{"compound": "HfSn2O6", "space_group": "P-31m", "method": "DFT (r2SCAN)", "lowest zone-centre optic mode frequency (negative when imaginary) [cm-1]": 104.8, "⟨ε_∞⟩": 4.207, "static refractive index n(0) averaged over directions": 2.051}
{"compound": "diplatinum silicide", "space_group": "I4/mmm, #139", "method": "DFT (r2SCAN)", "lowest zone-centre optic mode frequency (negative when imaginary) [cm-1]": 34.97}
{"compound": "lithium hafnium chloride", "space_group": "R-3, #148", "system": "uniaxial [11-20] strain of -3%", "method": "rVV10", "lowest zone-centre optic mode frequency (negative when imaginary) [cm-1]": 82.94}
{"compound": "SrTiV2O8", "space_group": "P-3m1", "method": "PET-MAD-S 1.6 (machine-learned potential)", "lowest zone-centre optic mode frequency (negative when imaginary) [cm-1]": -31.10}
{"compound": "Cu1 Hf1 Rh2", "space_group": "P4/mmm, #123", "method": "DFT-PBEsol", "lowest zone-centre optic mode frequency (negative when imaginary) [cm-1]": 126.8}
{"compound": "2H-vanadium ditelluride", "method": "rVV10", "lowest zone-centre optic mode frequency (negative when imaginary) [cm-1]": 21.26}
{"compound": "In3N2P", "space_group": "P3m1", "method": "DFT (r2SCAN)", "lowest zone-centre optic mode frequency (negative when imaginary) [cm-1]": 36.54}
{"compound": "delafossite ScCuO2", "space_group": "R-3m, #166", "method": "DFT-PBEsol", "lowest zone-centre optic mode frequency (negative when imaginary) [cm-1]": 131.6, "direction-averaged lattice contribution to the thermal conductivity at 300 K [W/m·K]": 15.70, "lattice contribution to the thermal conductivity normal to the c axis at 300 K [W/m·K]": 14.81, "κ_L along the c axis at 300 K [W/m·K]": 17.46, "orientation-averaged phonon thermal conductivity at 300 K for isotopically pure material [W/m·K]": 15.88}